## single Zr adatom on freestanding graphene with a divacancy passivated by 4 H atoms, one per edge atom
r2SCAN+rVV10 results
remark: not checked against measurements; leaving the opening costs more; a lower state that displaces an atom of the sheet isn't counted
energy barrier for passing through the monolayer from its lowest-energy site: 1.53 eV